crystal; system; theory; remark; result
rearranged, initially bare β-Si3N4(0001) with 0.7 N/nm² each replaced by 3 Cl; reaction N(surface) + 3/2 Cl2(g) → 3 Cl(surface) + 1/2 N2(g), surface unit cell of 1.50 nm²; RPBE//r²SCAN+rVV10; "not checked against measurements; a rebuilt layer, which a real surface needn't reach; its edge-sharing tetrahedra may be unusually reactive"; average reaction energy from zero to this coverage -7.20 eV
hydroxylated bixbyite In2O3(111), with 3.4 bridging OH per nm², after replacing 0.6 OH per nm² by Cl; reaction OH(surface) + HCl(g) → Cl(surface) + H2O(g), surface unit cell of 1.78 nm²; HSE06//r²SCAN+rVV10; not checked against measurements; average reaction energy from zero to this coverage -1.04 eV
partially Br-substituted Si(110):H (one H per top Si atom, 0.8 H nm⁻² exchanged for Br); reaction H(surface) + HBr(g) → Br(surface) + H2(g), surface unit cell of 1.25 nm²; HSE06//r²SCAN+rVV10; r2SCAN+rVV10 missed its lab check on metals; average reaction energy from zero to this coverage -0.65 eV
I/Pt(111) with 1.2 I atoms nm⁻² adsorbed on the originally clean surface; reaction 1/2 I2(g) → I(surface), surface unit cell of 0.80 nm²; RPBE//r²SCAN+rVV10; "r2SCAN+rVV10 missed its lab check; r2SCAN+rVV10's magnetism here may be an artefact"; average reaction energy from zero to this coverage -1.17 eV
2×1-reconstructed Si0.5Ge0.5(100) surface, one Cl per dimer atom, after 6.5 Cl per square nanometre are replaced by F; reaction Cl(surface) + 1/2 F2(g) → F(surface) + 1/2 Cl2(g), surface unit cell of 1.23 nm²; rev-vdW-DF2//r²SCAN+rVV10; "r2SCAN+rVV10 missed its lab check on metals; a rebuilt layer, which a real surface needn't reach; one random arrangement of the alloy"; average reaction energy from zero to this coverage -2.00 eV
α-cristobalite SiO2(101) with 4.9 × 10^14 cm⁻² single silanols, after adsorbing 3.7 × 10^14 cm⁻² HF; reaction HF(g) → HF(surface, split or whole), surface unit cell of 1.63 nm²; r²SCAN+rVV10; not checked against measurements; "average reaction energy from zero to this coverage -0.94 eV; ΔE_r averaged over the coverage interval starting at 2.5 nm⁻² and ending at this coverage -0.67 eV"
O/Rh(100) with 10.5 O atoms nm⁻² adsorbed on the originally clean surface; reaction O(g) → O(surface), surface unit cell of 1.15 nm²; rev-vdW-DF2//r²SCAN+rVV10; "r2SCAN+rVV10 missed its lab check; a rebuilt layer, which a real surface needn't reach"; average reaction energy from zero to this coverage -4.90 eV
S/Al(110) with 2.2 S atoms nm⁻² adsorbed on the originally clean surface; reaction S(g) → S(surface), surface unit cell of 0.90 nm²; rev-vdW-DF2//r²SCAN+rVV10; r2SCAN+rVV10 missed its lab check; average reaction energy from zero to this coverage -4.90 eV